Calculated properties

Calculations on an interfacial As-vacancy–F complex in the coherently strained In0.5Ga0.5As/InP(001) heterostructure (0.8 angstroms inside the In0.5Ga0.5As from interface 1) with hybrid DFT (HSE06) (remark: one site in one model; its depth differs with its charge; not checked against measurements) yield a binding energy of F (positive for bound) referenced to the F interstitial 8.2 Å deep in In0.5Ga0.5As, E_F at midgap of In0.5Ga0.5As of 1.99 eV and an energy gained by moving F from an interstitial site 8.2 Å into In0.5Ga0.5As to the bound site, E_F at the conduction-band edge of In0.5Ga0.5As of 1.99 eV.